tetragonal Sn$_2$PbBaO$_6$ (space group P4/mmm) | LDA | calculated minimum vertical band gap: 1.802 eV
monoclinic In$_2$GeSiO$_7$ (space group Cm), (100) in-plane biaxial strain of -1.5% | PBE (remark: without LO-TO splitting) | highest phonon wavenumber at q = 0 (without LO–TO splitting): 1041 cm^-1